According to WC, GeHf₂NbSiTa (space group C2/c) (remark: doubtful: it includes the strain energy of another functional's geometry) has a mixing enthalpy with respect to Immm Hf₂TaNbGe₂ and Immm Hf₂TaNbSi₂ of 0.397 meV atom⁻¹.